{"compound": "VCs3Te3S", "space_group": "Pnma", "method": "HSE06", "computed band gap [eV]": 1.90}
{"compound": "GaLiSi2As4", "space_group": "I-4", "method": "r2SCANh", "computed band gap [eV]": 1.59}
{"compound": "ZnSi6C6", "space_group": "P-3m1", "system": "no spin", "method": "HSE06", "computed band gap [eV]": 0.46}
{"compound": "ScAuO2", "space_group": "R-3m", "method": "r2SCAN", "computed band gap [eV]": 2.21}
{"compound": "CuTaVO6", "space_group": "P21/c", "method": "HSE06", "computed band gap [eV]": 3.35}
{"compound": "Mg2SrSi2", "space_group": "I4/mmm", "method": "r2SCANh", "computed band gap [eV]": 0.00}
{"compound": "PaSr2P3", "space_group": "Immm", "method": "r2SCAN+rVV10", "computed band gap [eV]": 0.83}
{"compound": "ordered Cd0.5Zn0.5Te", "space_group": "P-4m2", "method": "G0W0 with spin-orbit coupling", "computed band gap [eV]": 1.80}
{"compound": "ZnHgCu", "space_group": "Imma", "method": "r2SCAN+rVV10", "computed band gap [eV]": 0.00}
{"compound": "Al2GeTe", "space_group": "I-42d", "method": "DD-r2SCANH with spin-orbit coupling", "computed band gap [eV]": 1.62}
{"compound": "Al12Ga12Os7", "space_group": "Pm-3", "method": "r2SCAN", "computed band gap [eV]": 0.14}
{"compound": "ZrO2", "space_group": "P4_2/nmc", "method": "HSE06", "computed band gap [eV]": 5.71, "measured": "band gap = 5.8 eV (tetragonal)"}
{"compound": "HgIn4P4S", "space_group": "R3m", "method": "HSE06", "computed band gap [eV]": 1.17}
{"compound": "Rh5Al3Mn2Be2Se16", "space_group": "P2/m", "method": "r2SCAN", "computed band gap [eV]": 0.72}
{"compound": "BaReOs3Si4", "space_group": "P21/m", "method": "r2SCAN", "computed band gap [eV]": 0.00}
{"compound": "NaNbS2", "space_group": "P63/mmc", "method": "r2SCAN+rVV10", "computed band gap [eV]": 0.79}